Computed values

Ag₆TeO₆ in R3̄, (112̄0) face, film 10.3 angstroms in thickness / HSE06 / calculated energy gap: 1.4 eV
RhCoP in P4/nmm, (101) face, film 9.0 angstroms in thickness / r²SCAN / ⟨d_NN⟩: 2.240 Å / film thickness t from the outermost nuclear positions: 7.751 Å / minimum interatomic distance: 2.194 Å
La₄Pd₂Sn₅ in C2/m / PET-OMAD-S (machine-learned potential) / volume: 26 Å3/atom
SiGe in P-6m2, neutral Ge vacancy (site 1 of 3), 36-atom cell, Ge-rich / PET-OMat-S (machine-learned potential) / formation energy: 3.3 eV